| Compound | Space group | System | Functional | Remark | Smallest-magnitude principal value of the ⁴³Ca hyperfine tensor [MHz] | Middle principal ⁴³Ca hyperfine interaction constant by absolute value [MHz] | ⁴³Ca hyperfine tensor eigenvalue of largest absolute value [MHz] |
|---|---|---|---|---|---|---|---|
| alpha-Al2O3 | R-3c | Ca on Al's site next to Hf on Al's site, charge +1, spin 1/2, about C1 symmetry, nucleus: Ca with 6 O at 2.06 to 2.41 Å, part of the defect, 4.07 Å from the atom with the most spin | DFT-HSE06 | the isotropic part lacks core polarization | -8.85 | -8.86 | -19.7 |